Simulation summary

## ordered Rb0.5Na1.5Te (space group P-3m1), on the lattice of RbAg3Te2
PBEsol results
computed smallest direct gap: 0.868 eV

## Ag5Al (space group P4/mmm), at 1.5 GPa
PET-MAD-S 1.6 (machine-learned potential) results
volume: 16.7 Å³/atom

## Ag3BaGe (space group I4mm), on the lattice of BaAg3Pb
HSE06 results
computed band gap: 0.00 eV

## CrCuO2 (space group Cmcm)
optPBE-vdW results
net magnetic moment: 0.00 μB/atom